Calculated properties

(10-1) monoclinic Sc3PtGe3 surface (C2/m) by DFT-r2SCAN -> work function Φ 3.55 eV
Ni8GaAs2 (Immm), (001) surface, no spin by r²SCAN+rVV10 -> work function Φ 4.87 eV
(111) orthorhombic La2AgSe surface (Cmcm) by DFT-r2SCAN -> work function Φ 2.82 eV
Zr6CN2 (C2/m), (131) surface by DFT-r2SCAN -> work function Φ 3.21 eV